First-principles data

* Bi1 In1 Pd2 Zr2 (I-42d): PET-OMAD-S (machine-learned potential) bulk elastic modulus 112 GPa
* As4 Ba1 Co6 (I4/mmm): r2SCAN bulk elastic modulus 121 GPa
* Au1 C1 Rh1 Sr2 (P4/mmm): HSE06 bulk elastic modulus 66 GPa
* O4 S1 Te1 (Ima2): MACE-MPA-0 (machine-learned potential) bulk elastic modulus 34 GPa
* ordered Cu2ZnSnSe1.5S0.5Te2 (Cm): PET-MAD-S 1.6 (machine-learned potential) bulk elastic modulus 55 GPa
* wolframite-type MgMoO4: PBEsol bulk elastic modulus 140 GPa
* Fe1 P2 Ru1 (C2): PBEsol bulk elastic modulus 220 GPa
* Hf2TeSe5 (Pm): rVV10 bulk elastic modulus 39 GPa
* F2 Tl1 V1 (R-3m): CHGNet 0.3.0 (machine-learned potential) bulk elastic modulus 23 GPa
* Hg4 Mg2 S1 Se5 (P1): PET-MAD-S 1.6 (machine-learned potential) bulk elastic modulus 48 GPa
* Al1 Ca2 Si1 (Amm2): PET-OMat-S (machine-learned potential) bulk elastic modulus 43 GPa
* Cu1 Ga1 Mn1 (P6_3/mmc): PBEsol bulk elastic modulus 133 GPa
* Ag2HgGeSe4 (I-42m): SevenNet-0 (machine-learned potential) bulk elastic modulus 45 GPa
* Au1 Cu4 Zn4 (I4/mmm): SevenNet-l3i5 (machine-learned potential) bulk elastic modulus 119 GPa
* As1 C1 Ti2 (P6_3/mmc): HSE06 bulk elastic modulus 191 GPa
* Pt10CuAg (Cm): EAM (force field) bulk elastic modulus 251 GPa